DFT results

- native oxide of molybdenum, modeled as amorphous MoO3 with 4.1 OH per nm², tetrakis(dimethylamido)hafnium adsorbed on a full inhibitor layer of bis(dimethylamino)dimethylsilane (bound by SiMe2(NMe2)2 + H* → SiC4H12N* + C2H7N; 2.0 per nm²), less one molecule per cell,, slab cell with a surface area of 1.46 nm²: transition-state theory on rev-vdW-DF2//r2SCAN+rVV10 (remark: not checked against measurements; its electronic state is in doubt; one patch of a glass that a learned potential made; with estimated vibrations) Arrhenius activation energy of molecular desorption at 250 °C 1.48 eV, base-10 logarithm of the rate constant for desorption of the intact molecule in s⁻¹ at 150 °C 2.8, base-10 logarithm of the rate constant for desorption of the intact molecule in s⁻¹ at 250 °C 6.2, base-10 logarithm of the rate constant for desorption of the intact molecule in s⁻¹ at 350 °C 8.4
- a-HfO2 with a surface OH coverage of 6.7 per nm², reaction Hf(NMe2)4 → HfC8H24N4(H)* (in which the surface's O-H bond parts, with what it took from the surface in brackets; Hf(NMe2)4 = tetrakis(dimethylamido)hafnium) at a full inhibitor layer of p-toluidine (bound by toluidine + OH* → C7H8N* + H2O; 4.2 per nm²), 1.19 nm² supercell, gas pressure 10 Pa: transition-state theory on ωB97M-V//r2SCAN+rVV10 (remark: not checked against measurements; a higher saddle may lie on the way; a product has no bond to the surface, and might desorb; one patch of a glass that a learned potential made; other bonds change too; the product can fall back, so it assumes a further step that takes 1 s; with estimated vibrations) log10(net TOF / s⁻¹) at 150 °C, without competing reactions -35.5, log10(net TOF / s⁻¹) at 250 °C, without competing reactions -29.8, log10(net TOF / s⁻¹) at 350 °C, without competing reactions -27.8
- bare Ru(0001) slab, reaction Ir(MeCp)(chd) → C12H14Ir* + H* (by C-H scission; Ir(MeCp)(chd) = (1,3-cyclohexadiene)(methylcyclopentadienyl)iridium), slab cell with a surface area of 1.01 nm²: optB88-vdW//r2SCAN+rVV10 (remark: r2SCAN+rVV10 missed its lab check on barriers; a higher saddle may lie on the way; crowded by its periodic images; the adsorbed molecule has a nearly broken bond) activation energy from the adsorbed state 0.94 eV
- clean (100)-oriented TiN surface, (cyclopentadienyl)tris(dimethylamido)zirconium adsorbed, slab cell with a surface area of 1.16 nm²: transition-state theory on r2SCAN+rVV10 (remark: not checked against measurements; crowded by its periodic images) Arrhenius activation energy of molecular desorption at 250 °C 2.32 eV, log10 of the pre-exponential factor for molecular desorption in s⁻¹ at 250 °C 23.4, base-10 logarithm of the rate constant for desorption of the intact molecule in s⁻¹ at 150 °C -4.3, base-10 logarithm of the rate constant for desorption of the intact molecule in s⁻¹ at 250 °C 1.0, base-10 logarithm of the rate constant for desorption of the intact molecule in s⁻¹ at 350 °C 4.6, base-10 logarithm of the rate constant for desorption of the intact molecule in s⁻¹ at 450 °C 7.1
- bare Cu(111) slab, bis(ethylcyclopentadienyl)ruthenium adsorbed on a full inhibitor layer of butylphosphonic acid (bound by BuPO3H2 → PC4H10O3* + ½ H2; 5.4 per nm²), less one molecule per cell,, 1.48 nm² supercell, gas pressure 10 Pa: transition-state theory on r2SCAN+rVV10 (remark: not checked against measurements; the reference layer relaxed to a lower form; with estimated vibrations) log10 of the equilibrium fractional coverage by the intact molecule at 250 °C, ignoring reactions -9.6
- O-precovered Mo(110) (θ = 0.5 ML, threefold hollows, 2×1 structure), reaction MoO2Cl2 → MoO2Cl* + Cl* at a full inhibitor layer of aniline (bound by aniline → C6H6N* + ½ H2; 3.9 per nm²), less one molecule per cell,, 1.82 nm² supercell, gas pressure 10 Pa: transition-state theory on optB88-vdW//r2SCAN+rVV10 (remark: not checked against measurements; a higher saddle may lie on the way; the inhibitors move aside, over an unknown barrier; with estimated vibrations) log10 of the first-order rate constant for reaction of the adsorbed species, in s⁻¹, at 400 °C 1.3
- (0001)-oriented β-Si3N4 surface functionalized with chlorine at 6.0 atoms/nm² and NH at 6.0 groups/nm², tetrakis(ethylmethylamido)hafnium adsorbed, slab cell with a surface area of 1.50 nm²: transition-state theory on optB88-vdW//r2SCAN+rVV10 (remark: not checked against measurements) base-10 logarithm of the rate constant for desorption of the intact molecule in s⁻¹ at 150 °C 9.2, base-10 logarithm of the rate constant for desorption of the intact molecule in s⁻¹ at 250 °C 11.0, base-10 logarithm of the rate constant for desorption of the intact molecule in s⁻¹ at 350 °C 12.2, base-10 logarithm of the rate constant for desorption of the intact molecule in s⁻¹ at 450 °C 13.1
- wurtzite CoO(0001) with 5.7 bridging OH per nm² (a model of cobalt's native oxide), reaction O-[C6H11]* + Hf(NMe2)4 → O-Hf(NMe2)3* + [C6H11]NMe2* (Hf(NMe2)4 = tetrakis(dimethylamido)hafnium) at a full inhibitor layer of 3-hexyne (bound by hexyne + H* → C6H11*; 2.8 per nm²), 1.40 nm² cell, gas at 10 Pa: transition-state theory on optB88-vdW//r2SCAN+rVV10 (remark: not checked against measurements; from a constrained structure, not a true saddle; other bonds change too; the final products' energy is unknown; this method nearly closes the oxide's gap; with estimated vibrations) log10(net TOF / s⁻¹) at 150 °C, without competing reactions -42.8, log10(net TOF / s⁻¹) at 250 °C, without competing reactions -35.7, log10(net TOF / s⁻¹) at 350 °C, without competing reactions -30.8
- (OH + H)/Si(100)-(2×1) (1 OH and 1 H per dimer, all OH on the same side of the row), reaction O-H* + Hf(MeCp)2Me(OMe) → O-Hf(MeCp)2Me* + MeOH (Hf(MeCp)2Me(OMe) = methoxo(methyl)bis(methylcyclopentadienyl)hafnium), 1.18 nm² supercell, gas pressure 10 Pa: transition-state theory on rev-vdW-DF2//r2SCAN+rVV10 (remark: this method missed its lab check on sticking probabilities) log10(net TOF / s⁻¹) at 150 °C, without competing reactions 0.9, log10(net TOF / s⁻¹) at 250 °C, without competing reactions -0.2, log10(net TOF / s⁻¹) at 350 °C, without competing reactions -0.9, log10(net TOF / s⁻¹) at 450 °C, without competing reactions -1.4
- a-SiO2 with a surface OH coverage of 4.1 per nm², reaction O-H* + RuCpEt(CO)2 → O-Ru(C5H5)(CO)2* + C2H6 (RuCpEt(CO)2 = dicarbonyl(cyclopentadienyl)(ethyl)ruthenium) at a full inhibitor layer of acetic acid (bound by AcOH + OH* → C2H3O2* + H2O; 3.4 per nm²), slab cell with a surface area of 1.45 nm²: r2SCAN+rVV10 (remark: not checked against measurements; a higher saddle may lie on the way; a spectator ligand has slipped on or left its metal; an unconfirmed saddle; one patch of a glass that a learned potential made; the slab has a lower form) TS energy relative to separated reactants 2.54 eV, activation energy from the adsorbed state 3.28 eV, ΔE_TS, inhibited minus uninhibited surface, each at its best site 2.43 eV
- Co(0001) slab carrying a complete H adlayer in the fcc hollows, reaction MoO2Cl2 → MoOCl2* + O*, slab cell with a surface area of 0.84 nm²: r2SCAN+rVV10 (remark: this method missed its lab check on barriers; from a constrained structure, not a true saddle) activation energy from the adsorbed state 2.17 eV, TS energy relative to separated reactants 1.71 eV
- a-Al2O3 with a surface OH coverage of 7.2 per nm², reaction O-[C4H11Si]* + MoO2Cl2 → O-MoOCl2(O[C4H11Si])* at a full inhibitor layer of butylsilane (bound by SiH3(nBu) + H* → SiC4H11* + H2; 2.7 per nm²), slab cell with a surface area of 1.11 nm²: r2SCAN+rVV10 (remark: not checked against measurements; one patch of a glass that a learned potential made; the slab has a lower form) E(adsorbed products) − E(separated reactants) -1.04 eV
- a-Ta2O5 with a surface OH coverage of 4.7 per nm², tricarbonyl(trimethylenemethane)ruthenium adsorbed on a full inhibitor layer of butylphosphonic acid (bound by BuPO3H2 + OH* → PC4H10O3* + H2O; 4.7 per nm²), slab cell with a surface area of 1.27 nm²: HSE06-D3(BJ)//r2SCAN+rVV10 (remark: not checked against measurements; one patch of a glass that a learned potential made; the slab has a lower form) molecular ΔE_ads (negative for binding) -0.51 eV
- bare W(110) slab, reaction [C4H9S]* + WCl5 → Cl* + [C4H9S]WCl4 at a full inhibitor layer of butanethiol (bound by BuSH → C4H9S* + ½ H2; 6.1 per nm²), 1.48 nm² supercell, gas pressure 10 Pa: transition-state theory on r2SCAN+rVV10 (remark: not checked against measurements; a higher saddle may lie on the way; an inhibitor lifts off the surface, over an unknown barrier; from a constrained structure, not a true saddle; includes a rearrangement of the surface; the top may be a constrained point on the way into the layer; with estimated vibrations) log k_b (base 10, backward reaction, s⁻¹) at 400 °C 7.6, log10 of the reaction probability per surface collision at 400 °C -15.8